Simulation summary

amorphous SiO2 with 4.1 OH per nm², Mo(C6H6)2 adsorbed on a full inhibitor layer of acetic acid (bound by AcOH + OH* → C2H3O2* + H2O; 3.4 per nm²), less one molecule per cell,, 1.45 nm² cell, gas at 10 Pa | transition-state theory on rev-vdW-DF2//r²SCAN+rVV10 (remark: not checked against measurements; a structure isn't fully relaxed; one patch of a glass that a learned potential made; the slab has a lower form; with estimated vibrations) | log10(equilibrium coverage) of the molecularly adsorbed species at 250 °C, as a fraction of sites and with reactions neglected: -8.5
TiN(111), with a full layer of O in the places of the next N, and H on one O in three, C atom (in C5H9N2, which has no bond to the surface; bonded to 3 H and N; one of 2 alike) of reacted 1,3-dimethylimidazol-2-ylidene (turned into C5H9N2 (with H from the slab, with no bond to the surface)), coverage 1.08 per nm² | r²SCAN on r²SCAN+rVV10 geometries (remark: an idealized termination; other products may be lower; the hole is probably overscreened in this small cell; a charge-transfer final state, so the main line may lie higher) | final-state Bader charge of C, including the core-hole charge: -0.80 e | adsorbate Bader electron gain in the core-hole state (overstates charge transfer): 0.76